DFT results

BiLuNa2S4 [I-4m2, tetragonal] / DFT-r2SCAN / electronic permittivity by r2SCAN 8.69